Calculated properties

substitutional B on Si site 1 of plane 3, with 4 Si nearest neighbors, in sample 3 of an amorphous Co0.50Si0.50 contact to Si by a tunnelling model on r2SCAN (VASP, relaxed) -> log10 of the contact resistivity in Ω cm² -9.39